{"compound": "BiIn2Pt4SbTi4", "space_group": "#82", "system": "+3% uniaxial strain parallel to [110]", "method": "PBEsol", "remark": "doubtful", "static relative permittivity": 28.4}
{"compound": "La-Pd-Ga-Sn compound LaPdGaSn", "space_group": "#160", "method": "MS2", "DOS near E_F (about ±0.2 eV) [states/eV per atom]": 0.475, "average band velocity magnitude at E_F [10⁵ m/s]": 5.348}